DFT results

The neutral Ga vacancy (site 1 of 2) in trigonal GaIn2N3 [P3m1] (36-atom cell, from the pure elements) was studied in DFT-PBEsol, where its formation energy equals 6.68 eV.
Within DFT-PBE, the neutral Y vacancy (site 1 of 2) in monoclinic ordered YSc1.5In0.5N3 [Pm] (36-atom cell, from the pure elements) is found to have a formation energy of 8.42 eV.
Neutral antisite Hg on the Te sublattice in monoclinic ZnHg2TeS2 [Cm] (30-atom cell, from the pure elements) was studied in DFT (r2SCAN) (remark: doubtful), where its formation energy equals 2.34 eV.
Within DFT-PBE, the neutral Cu vacancy (3-fold site) in hexagonal copper monosulfide (36-atom cell, S-rich) is found to have a formation energy of 0.32 eV.
Neutral antisite Nb on the Mo sublattice (site 3 of 3) in orthorhombic Mo3NbS8 [Pmm2] (24-atom cell, from the pure elements) was studied in PET-OMat-S (machine-learned potential) (remark: doubtful: it includes the strain energy of another functional's geometry), where its formation energy equals -0.43 eV.
Within DFT-PBEsol, the neutral Cu vacancy in a sheet of Al2CuS4 (28-atom cell, from the pure elements) (remark: doubtful: a reported test of magnetic order or of stability may not show what is said of it) is found to have a formation energy of -0.03 eV.
Within PBE+D3(BJ), a neutral Se vacancy (site 5 of 6) in HfTaSe3Te [Pm] (24-atom cell, from the pure elements) is found to have a formation energy of 3.34 eV.
A neutral H interstitial in rock-salt YBi [Fm-3m] (32-atom cell, Y-rich) was studied in PW91 (remark: doubtful: it includes the strain energy of another functional's geometry), where its formation energy equals 0.66 eV.
Within optB88-vdW, a neutral Al interstitial in AlGa3Sb4 [P-43m] (32-atom cell, from the pure elements) (remark: doubtful: it includes the strain energy of another functional's geometry) is found to have a formation energy of 2.19 eV.
A neutral La vacancy in LaCuGa3 [I4mm] (25-atom cell, from the pure elements) was studied in optB88-vdW (remark: doubtful: it includes the strain energy of another functional's geometry), where its formation energy equals 3.89 eV.
Within DFT (r2SCAN), the neutral S vacancy (next to 3 Mg and 3 Pb) in triclinic ordered MgPbS0.5Se1.5 [P1] (32-atom cell, from the pure elements) is found to have a formation energy of 2.93 eV.
The neutral S vacancy (site 1 of 3) in orthorhombic H3AlS3 [P212121] (28-atom cell, from the pure elements) was studied in revPBE+D3(BJ), where its formation energy equals 2.31 eV.